Computed values

Task: estimate the PBEsol result for a neutral Zn antisite on the Si site in Sc3CuZn3Si2 (space group P31m) (27-atom host supercell, chemical potentials taken from the elemental phases).
Answer: E_form 1.14 eV